First-principles data

compound & symmetry & system & functional & remark & result & measured \\
\hline
YPtSe & P4/nmm & - & r2SCAN, intrinsic part, bands filled at 300 K & two meshes differ by 29 & SHC for spin along the spin-current direction (r2SCAN) 18 ħ/e S/cm & - \\
BaNb₄O₆ & P4/mmm & - & r²SCAN & - & bulk modulus B 203 GPa & - \\
θ-AlF₃ & - & - & r²SCAN & - & modulus of rigidity (G) 78 GPa; elastic modulus 191 GPa & - \\
Pb₆UO₁₂ & R3 & (011̄2) slab & r²SCAN & - & surface energy per unit area 0.34 J/m² & - \\
Ga₄OSe₄ & P3̄m1 & - & r²SCAN & - & modulus of rigidity (G) 14 GPa; elastic modulus 36 GPa & - \\
InGaF₆ & Pn3̄ & - & r²SCAN & - & bulk modulus B 36 GPa & - \\
Ni₁₀Si₂AsO₁₆ & R3̄m & - & r2SCAN+U & - & mean atomic volume 9.7 A^3/atom & - \\
TmTa₅B₁₂ & Pmmm & - & anisotropic Eliashberg theory in r2SCAN & - & Tc (anisotropic Eliashberg, r2SCAN) 7.2 K & - \\
Be₂BPN₄ & Pmn2₁ & - & HSE & - & mean atomic volume 7.2 A^3/atom & - \\
Lu₂Cu₃Zn₈Al₆ & R3̄m & - & r²SCAN & - & bulk modulus B 106 GPa & - \\
Ca₂Sn₃O₈ & C2/m & - & r²SCAN & - & mean atomic volume 12.6 A^3/atom & - \\
Mg₅ZnSb₄ & P3m1 & temperature: 300, bands: hse06, doping: 19 & Boltzmann transport in two models of scattering (r2SCAN's bands fitted to HSE06's, with spin-orbit coupling) & - & two-signed Seebeck coefficient at 300 K 24 μV K⁻¹ & - \\
Ta2VO6 & P42/mnm & temperature: 300 & Boltzmann equation in PET-OMat, on a structure that the potential relaxed and DFT didn't & - & average κL at 300 K (MLIP, BTE) 8.61 W m-1 K-1; MLIP-BTE lattice thermal conductivity κL in the best-conducting direction at 300 K 9.26 W m-1 K-1; LTC in the most thermally resistive direction at 300 K from the phonon Boltzmann equation with MLIP force constants 7.29 W m-1 K-1; κph anisotropy ratio (max/min, 300 K, MLFF + BTE) 1.27; average isotopically pure lattice thermal conductivity at 300 K (BTE, machine-learning potential) 8.61 W m-1 K-1; mean ratio of phonon linewidth to phonon frequency at 300 K from the Boltzmann equation with MLIP force constants 2.50 % & - \\
Li₄Ag₂Te₃ & P3̄m1 & - & r2SCAN+D4 & - & theoretical Eg^dir 0.79 eV & - \\
CaAl₃(NO₂)F₁₂ & C2/m & - & the Bethe-Salpeter equation for an X-ray absorption spectrum (on r2SCAN's bands) & - & BSE absorption cross-section at the first N K-edge peak 15.51 Mb & - \\
TlAlTe2 & I-42d & - & HSE06+D3 & without LO-TO splitting & ω_max(Γ) 350 cm^-1 & - \\
Mg₂Ti₃O₈ & Pmn2₁ & gap: HSE06, wavelength: 589, thickness: 500 & r2SCAN with independent particles and HSE06's gap, at long wavelengths & - & independent-particle refractive index in the long-wavelength limit 2.08; long-wavelength birefringence in the independent-particle approximation 0.190 & - \\
Nb₂Mo₂C₃ & C2/m & - & r²SCAN & - & modulus of rigidity (G) 123 GPa; elastic modulus 313 GPa & - \\
(NO)(PF6) & P212121 & - & r2SCAN+rVV10 & - & theoretical bandgap 3.11 eV & - \\
B2O3 & Imm2 & - & a fit to the RPA's screening (on r2SCAN's bands) & - & screening parameter μ 1.58 Å⁻¹ & - \\
CsRhTe₂ & R3̄m & - & r2SCAN+rVV10 & - & D_calc 6.69 g cm⁻³; ΔE vs. competing phases 33 meV per atom; crystal binding energy relative to isolated atoms 3.60 eV atom⁻¹ & - \\
pyrochlore Lu2Ti2O7 & Fd-3m & - & HSE & without LO-TO splitting & ω_max(Γ) 815 cm^-1 & - \\
Zr₃Al₃N & Fd3̄m & (311) slab & r²SCAN & - & surface energy per unit area 1.87 J/m² & - \\
Ir₂HfGa & I4/mmm & gap: HSE06 & PBEsol, with independent particles & - & thickness giving an optical density (OD) of 3 at a wavelength of 193 nm 38 nm; thin-film refractive index (n) at λ = 193 nm 1.93; extinction coefficient κ of the film at a wavelength of 193 nm 2.74 & - \\
TiZnGe & Cmcm & - & r²SCAN & - & D_calc 6.54 g cm⁻³; ΔE vs. competing phases 121 meV per atom; crystal binding energy relative to isolated atoms 3.67 eV atom⁻¹; Fermi-level density of states 0.40 per eV per atom & - \\
Y2ZrN3 & P-3m1 & (10-12) surface & r²SCAN & - & surface energy per unit area 1.27 J/m² & - \\
K₂ZnGeS₄ & I4̄2m & temperature: 300 & Boltzmann equation in the hybrid HSE06 & - & HSE06-BTE ⟨κl⟩ at 300 K 1.96 W m-1 K-1; smallest principal value of the HSE06 BTE lattice thermal conductivity tensor at 300 K 0.94 W m-1 K-1; max/min LTC anisotropy at 300 K (DFT-HSE06 + BTE) 4.26; mean ratio of phonon linewidth to phonon frequency at 300 K from the Boltzmann equation with HSE06 force constants 4.01 %; wave-like tunneling fraction of κL at 300 K from the Boltzmann transport equation with HSE06 8.14 % & - \\
ZrN & P6₃/mmc & spin-restricted & r²SCAN & - & D_calc 7.23 g cm⁻³; crystal binding energy relative to isolated atoms 7.18 eV atom⁻¹; Fermi-level density of states 0.099 per eV per atom & ZrN (Fm-3m): density 7290 kg/m³ (theoretical, fully dense); ZrN (NaCl type, Fm-3m): cohesive energy 7.52 eV per atom \\
Li₂PbSnTe₃ & R3̄m & - & r2SCAN+rVV10 & - & ΔHf -0.71 eV atom⁻¹ & - \\
Ba₂Si₅N₈ & Pmn2₁ & (001) slab & r²SCAN & may be polar & surface energy per unit area 2.02 J/m² & - \\
MoAlP & Fdd2 & - & HSE & - & theoretical bandgap 0.00 eV & - \\
Nd₇Mn₉O₂₈ & Pm & temperature: 300 & Boltzmann equation in r2SCAN+U & - & mode-averaged phonon linewidth normalized by frequency at 300 K in r2SCAN with a Hubbard U correction 3.4 %; relative contribution of phonon coherences to the lattice thermal conductivity at 300 K (BTE, r2SCAN+U) 33.09 % & - \\